DFT results

| Compound | Symmetry | Case | lab value | Method | Remark | Result |
|---|---|---|---|---|---|---|
| Fe-Rh-Ga compound FeRh<sub>5</sub>Ga<sub>4</sub> | P4/mmm, No. 123 | - | - | r²SCAN, with independent particles | - | film's extinction coefficient k at 365 nm 2.74; film's refractive index n at 365 nm 2.55 |
| ZrGeTe | P4/nmm | - | - | PBEsol | - | phonon-limited resistivity at 300 K along the best direction 24.95 μΩ cm; ratio of the highest to the lowest resistivity by direction 4.52; phonon-limited resistivity at 77 K by Ziman's formula 4.95 μΩ cm; rise of the phonon-limited resistivity with temperature at 300 K 0.364 % per K; Drude lifetime of the electrons at 300 K 18.9 fs; plasma energy in PBEsol 2.77 eV |
| Rb-Tl-Sn compound RbTl<sub>2</sub>Sn<sub>2</sub> | I4/mmm, No. 139 | (103) surface | - | r²SCAN+rVV10 | - | work function 3.69 eV |
| Np-Ni-Ru compound NpNiRu | Imma, No. 74 | - | - | r²SCAN | - | depth of absorption at 30.4 nm by TDDFT 15.0 nm; depth of absorption at 58.4 nm by TDDFT 6.4 nm; reflectance at 30.4 nm by TDDFT 1.86 %; reflectance at 58.4 nm by TDDFT 10.9 % |
| Ti-Cu-Ga compound TiCuGa<sub>2</sub> | P4/mmm, No. 123 | (101) surface | - | r²SCAN | - | work function 4.28 eV |
| Sc2ZrN3 | Immm | - | - | r²SCAN, harmonic | - | lowest optical phonon at Γ (negative if imaginary) by r2SCAN 211 cm⁻¹; highest phonon at Γ without the LO shift by r2SCAN 557 cm⁻¹; lowest phonon among the waves that double the cell (negative if imaginary) by r2SCAN 132 cm⁻¹; most imaginary phonon (negative, or 0 if there is none) by r2SCAN 0 cm⁻¹; top of the phonon spectrum by r2SCAN 616 cm⁻¹; mean phonon frequency by r2SCAN 372 cm⁻¹ |
| MgO<sub>7</sub>S<sub>2</sub> | P-1, No. 2 | - | - | r²SCAN | - | formation energy -1.79 eV per atom |
| ordered CdSnAs<sub>0.5</sub>P<sub>1.5</sub> | C2, No. 5 | - | - | r²SCAN+rVV10 | - | lattice thermal conductivity along a at 300 K by the Boltzmann equation in r2SCAN 12.41 W/(m K); lattice thermal conductivity along b at 300 K by the Boltzmann equation in r2SCAN 11.12 W/(m K); lattice thermal conductivity along c at 300 K by the Boltzmann equation in r2SCAN 12.29 W/(m K); free path beyond which half of the heat is carried at 300 K by the Boltzmann equation in r2SCAN 328.6 nm; mean lattice thermal conductivity with one isotope of each element at 300 K by the Boltzmann equation in r2SCAN 12.31 W/(m K); share of the heat-carrying phonons' scattering that is by four-phonon collisions at 300 K by the Boltzmann equation in r2SCAN 17.0 % |
| GaGeO3 | P-31m | gap: HSE06, wavelength: 220, thickness: 500 | - | r²SCAN with independent particles and HSE06's gap, where absorption reaches 1 per μm | by direct transitions alone, 0.12 eV above the indirect gap | photon energy at which absorption reaches 1 per μm 4.03 eV |
| delafossite AgAlO<sub>2</sub> | R-3m, No. 166 | (01-12) surface | - | r²SCAN | - | surface energy 0.99 J/m² |
| Al<sub>2</sub>BeN<sub>4</sub>Si | Pmn2<sub>1</sub>, No. 31 | temperature: 300 | - | r²SCAN | - | lattice thermal conductivity in its best direction at 300 K by the Boltzmann equation in r2SCAN 97.30 W/(m K); mean lattice thermal conductivity with one isotope of each element at 300 K by the Boltzmann equation in r2SCAN 92.01 W/(m K); share of the heat-carrying phonons' scattering that is by four-phonon collisions at 300 K by the Boltzmann equation in r2SCAN 2.0 %; free path beyond which half of the heat is carried at 300 K by the Boltzmann equation in r2SCAN 171.3 nm; lattice thermal conductivity along a at 300 K by the Boltzmann equation in r2SCAN 79.72 W/(m K); lattice thermal conductivity along b at 300 K by the Boltzmann equation in r2SCAN 96.59 W/(m K) |
| Co-In-Ga compound Co<sub>6</sub>InGa<sub>5</sub> | P-3m1, No. 164 | - | - | r²SCAN | - | formation energy -0.09 eV per atom |
| normandite (CaFMnNaO<sub>8</sub>Si<sub>2</sub>Ti) | - | - | - | r²SCAN+U | - | formation energy -3.10 eV per atom |
| sodium lead oxide (Na<sub>4</sub>PbO<sub>4</sub>) | Cmcm, No. 63 | wavelength: 213, thickness: 1200, diameter: 40, bias: 3, gap: HSE06, bands: semilocal | - | AMSET (on r²SCAN's bands) | - | mobility of electrons in the photodiode 53.2 cm²/(V s); mobility of holes in the photodiode 0.9 cm²/(V s) |
| ordered Mg<sub>0.2</sub>Cd<sub>0.8</sub>S | I-4, No. 82 | - | - | r²SCAN+rVV10 | - | lattice thermal conductivity in its best direction at 300 K by the Boltzmann equation in r2SCAN 7.26 W/(m K); rise in the lattice thermal conductivity in r2SCAN with dispersion forces at 300 K with one isotope of each element 2.08 % |
| monoclinic Al<sub>2</sub>O<sub>4</sub>Sr | - | - | - | r²SCAN, harmonic | - | lowest optical phonon at Γ (negative if imaginary) by r2SCAN 71 cm⁻¹; highest phonon at Γ without the LO shift by r2SCAN 898 cm⁻¹; lowest phonon among the waves that double the cell (negative if imaginary) by r2SCAN 54 cm⁻¹; most imaginary phonon (negative, or 0 if there is none) by r2SCAN 0 cm⁻¹; top of the phonon spectrum by r2SCAN 938 cm⁻¹; mean phonon frequency by r2SCAN 427 cm⁻¹ |
| CaCrLaO<sub>6</sub>V | Pc, No. 7 | - | - | r²SCAN+U | - | density 5.55 g/cm³; energy above competing phases 11 meV/atom |
| scheelite-type MoO<sub>4</sub>Sr | I4<sub>1</sub>/a, No. 88 | - | - | DD-RSH-CAM with spin-orbit coupling | - | calculated excess of the least direct gap over the band gap by DD-RSH-CAM 0.00 eV |
| fluorite-type F<sub>2</sub>Ra | - | (211) surface | - | r²SCAN+rVV10 | - | surface energy 0.60 J/m² |
| B2 IrY | Pm-3m, No. 221 | - | - | r²SCAN | the magnetic order is undecided | largest atomic moment 0.22 μB; magnetisation 0.00 T; size of the spin polarisation at Fermi level 0.00 %; lead of parallel spins over the best other order -3 meV per magnetic atom |
| Ca2Pd2In | C2/c | - | - | r²SCAN | - | formation energy -0.77 eV per atom |
| W-Co compound WCo<sub>3</sub> | P-6m2, No. 187 | - | - | r²SCAN | - | largest atomic moment 1.98 μB; magnetisation 0.00 T; size of the spin polarisation at Fermi level 0.00 %; lead of parallel spins over the best other order -5 meV per magnetic atom |
| famatinite-type Cu<sub>3</sub>SbSe<sub>4</sub> | - | - | density = 5.77 g/cm³ | r²SCAN+rVV10 | - | density 5.85 g/cm³; energy above competing phases 2 meV/atom; cohesive energy 3.47 eV/atom; states at Fermi level 0.23 per eV per atom |
| barium boride (BaB<sub>6</sub>) | Pm-3m, No. 221 | - | - | r²SCAN, for the best-conducting or the mean polarisation | - | photon energy at which transitions between bands give an ε2 of 1 for the best-conducting or the mean polarisation 1.76 eV |